* pristine W(110), C atom (in CF; bonded to F, and to 4 W of the surface) of reacted CF3 (split into CF (on W) and 2 × F (on W)), adsorption density 0.88 nm⁻²: r2SCAN+rVV10 (remark: other products may be lower) bond length C-F 1.36 Å, shortest bond length C-W (to the surface) 2.08 Å, longest bond length C-W (to the surface) 2.49 Å, height above the adsorbate-free surface's top heavy atom 1.3 Å